{"compound": "gas-phase reaction BCl2(NiPr2) → BHCl2 + iPrN=CMe2", "method": "PBE0-D3(BJ)", "remark": "not checked against measurements; the saddle lies below the separated products", "enthalpy of activation, ΔH‡, at T = 298 K for one step [kJ mol⁻¹]": 199.3, "entropy of activation at 298 K and 1 bar (one step) [J/(mol K)]": 2}
{"compound": "reaction Nb(CH₃)₃Cl₂(g) + SiH₄(g) → Nb(SiH₃)(CH₃)₃Cl(g) + HCl(g)", "method": "PW6B95-D3(BJ)//ωB97X-D3(BJ)", "remark": "not checked against measurements", "enthalpy of activation at 298 K (singlet pathway, from separated reactants) [kJ mol⁻¹]": 162.7}
{"compound": "gas-phase reaction BH2(NiPr2) → BH2(NHiPr) + propene", "method": "CCSD(T)//PBE0-D3(BJ)", "remark": "not checked against measurements", "enthalpy of activation, ΔH‡, at T = 298 K for one step [kJ mol⁻¹]": 351.7}
{"compound": "gas-phase reaction SiH3Me → SiH2 + CH4", "method": "r²SCAN-D4//PBE0-D3(BJ)", "remark": "the same calculation in ωB97M-V missed its lab check", "enthalpy of activation, ΔH‡, at T = 298 K for one step [kJ mol⁻¹]": 282.8}
{"compound": "homogeneous gas reaction in which SiF₄ and AlCl₃ swap ligands to yield SiClF₃ and AlCl₂F", "method": "r²SCAN-D4//ωB97X-D3(BJ)", "remark": "not checked against measurements; the saddle lies below the separated products", "enthalpy of activation at 298 K (singlet pathway, from separated reactants) [kJ mol⁻¹]": 16.1}
{"compound": "gas-phase reaction TiH(NEt2)3 → Ti(NEt2)2 + HNEt2", "method": "ωB97M(2)//PBE0-D3(BJ)", "remark": "not checked against measurements; the saddle lies below the separated products; the program warned about an electronic state; the products need a change of spin", "enthalpy of activation, ΔH‡, at T = 298 K for one step [kJ mol⁻¹]": 210.5}
{"compound": "gas-phase reaction SnH3(vinyl) → SnH4 + C2H2", "method": "PBE0-D3(BJ)", "remark": "not checked against measurements", "enthalpy of activation, ΔH‡, at T = 298 K for one step [kJ mol⁻¹]": 342.2, "entropy of activation at 298 K and 1 bar (one step) [J/(mol K)]": 12}
{"compound": "gas-phase reaction SiH2Cl2 + HF → SiHFCl2 + H2", "method": "ωB97M-V//PBE0-D3(BJ) in PySCF", "remark": "not checked against measurements; the barrier from the reactants' complex may be much higher", "ΔH‡ (298 K), one step, relative to separated reactants [kJ mol⁻¹]": 122.5}
{"compound": "gas-phase reaction In(iPr-amd) + H2O → In(OH) + HiPr-amd", "system": "iPr-amd: N,N'-diisopropylacetamidinato", "method": "ωB97M(2)//PBE0-D3(BJ)", "remark": "not checked against measurements; the saddle lies below the separated products; the reactants first form a complex; the barrier from the reactants' complex may be much higher", "ΔH‡ (298 K), one step, relative to separated reactants [kJ mol⁻¹]": -18.4}
{"compound": "gas-phase reaction Si(OtBu)4 + NH3 → Si(NH2)(OtBu)3 + tBuOH", "method": "r²SCAN-D4//PBE0-D3(BJ)", "remark": "not checked against measurements; the barrier from the reactants' complex may be much higher", "ΔH‡ (298 K), one step, relative to separated reactants [kJ mol⁻¹]": 155.1}
{"compound": "gas-phase ligand exchange Al(CH3CH(CH3)O)(CH3)2 + SiH3N(CH3)2 → Al(CH3CH(CH3)O)(N(CH3)2)(CH3) + SiH3CH3", "method": "r²SCAN-D4//ωB97X-D3(BJ)", "remark": "not checked against measurements", "enthalpy of activation at 298 K (singlet pathway, from separated reactants) [kJ mol⁻¹]": 2.7}
{"compound": "gas-phase reaction SiMe(OMe)3 + NH3 → SiMe(NH2)(OMe)2 + MeOH", "method": "CCSD(T)//PBE0-D3(BJ)", "remark": "not checked against measurements; the barrier from the reactants' complex may be much higher", "ΔH‡ (298 K), one step, relative to separated reactants [kJ mol⁻¹]": 128.5}
{"compound": "gas-phase reaction BH2I → BI + H2", "method": "ωB97M-V//PBE0-D3(BJ)", "remark": "this method missed its lab check on main-group barriers", "ΔH‡ at 298 K for one step [kJ mol⁻¹]": 360.6}
{"compound": "gas-phase reaction MoO2Br2 + SiH3NHSiH3 → MoO2(N(SiH3)2)Br + HBr", "system": "second reactant: a molecular model of an imide bridge; surface modeled: silicon nitride", "method": "CCSD(T)//ωB97X-D3(BJ)", "remark": "not checked against measurements; its basis overbinds saddles with such heavy atoms, so the barrier is probably too low", "enthalpy of activation at 298 K (singlet pathway, from separated reactants) [kJ mol⁻¹]": 61.5}
{"compound": "gas-phase reaction La(NMe2)3 → LaH(NMe2)2 + MeN=CH2", "method": "PBE0-D3(BJ)", "remark": "not checked against measurements; the saddle lies below the separated products", "enthalpy of activation, ΔH‡, at T = 298 K for one step [kJ mol⁻¹]": 120.2, "entropy of activation at 298 K and 1 bar (one step) [J/(mol K)]": 6}
{"compound": "gas-phase reaction TaEtF4 → TaHF4 + C2H4", "method": "CCSD(T)//PBE0-D3(BJ)", "remark": "not checked against measurements", "enthalpy of activation, ΔH‡, at T = 298 K for one step [kJ mol⁻¹]": 142.5}
{"compound": "gas-phase reaction Ti(iBu)4 → TiH(iBu)3 + Me2C=CH2", "method": "PBE0-D3(BJ)//ωB97M-V", "remark": "not checked against measurements; the saddle lies below the separated products", "enthalpy of activation, ΔH‡, at T = 298 K for one step [kJ mol⁻¹]": 113.5}
{"compound": "the gas-phase oxidative addition Ru(C2H5)Cp(CO) + NH3 → RuH(C2H5)(NH2)Cp(CO)", "method": "r²SCAN-D4//ωB97X-D3(BJ)", "remark": "the same calculation in ωB97M-V missed its lab check on activation energies", "enthalpy of activation at 298 K (singlet pathway, from separated reactants) [kJ mol⁻¹]": 76.8}
{"compound": "gas-phase reaction GeEt2 → GeHEt + C2H4", "method": "CCSD(T)//PBE0-D3(BJ)", "remark": "not checked against measurements; the saddle lies below the separated products", "enthalpy of activation, ΔH‡, at T = 298 K for one step [kJ mol⁻¹]": 67.6}
{"compound": "the gas-phase reaction MoO2Br2 + cyclo[OSiH2OSiH2OSiH2] → MoO2(OSiH2OSiH2OSiH2Br)Br", "system": "second reactant: a molecular model of a siloxane ring of three Si; surface modeled: silica", "method": "ωB97M-V//ωB97X-D3(BJ)", "remark": "not checked against measurements", "enthalpy of activation at 298 K (singlet pathway, from separated reactants) [kJ mol⁻¹]": 83.9}
{"compound": "the gas-phase reaction GaCl2(NEtMe) → GaHCl2 + MeN=CHMe", "method": "CCSD(T)//PBE0-D3(BJ)", "remark": "not checked against measurements", "enthalpy of activation, ΔH‡, at T = 298 K for one step [kJ mol⁻¹]": 164.7}
{"compound": "the gas-phase reaction MoO2Br2 + SiH(OSiH3)3 → Mo(OSi(OSiH3)3)(OH)Br2", "system": "second reactant: a molecular model of a hydride; surface modeled: silica", "method": "r²SCAN-D4//ωB97X-D3(BJ)", "remark": "not checked against measurements", "enthalpy of activation at 298 K (singlet pathway, from separated reactants) [kJ mol⁻¹]": 152.8}
{"compound": "gas-phase reaction SiH3Et → SiH4 + C2H4", "method": "PBE0-D3(BJ)", "remark": "not checked against measurements", "enthalpy of activation, ΔH‡, at T = 298 K for one step [kJ mol⁻¹]": 319.9, "entropy of activation at 298 K and 1 bar (one step) [J/(mol K)]": -14}
{"compound": "gas-phase reaction SeH(NEtMe) → SeH(NHMe) + C2H4", "method": "r²SCAN-D4//PBE0-D3(BJ)", "remark": "not checked against measurements", "enthalpy of activation, ΔH‡, at T = 298 K for one step [kJ mol⁻¹]": 238.7}